Calculated properties

Q: What does r²SCAN+rVV10 give for LiOsP in #129?
A: The net moment is 0.00 μB per atom.

Task: estimate the BEEF-vdW result for Pd₆As₂P in #139.
Answer: net moment 0.00 μB per atom

Task: estimate the r2SCAN result for NiAs in #139.
Answer: net moment 0.00 μB per atom

Q: What does r2SCAN give for Sm₆Cu₁₆Al₇ in #160 (remark: 4f moments left out)?
A: The net moment is 0.00 μB per atom.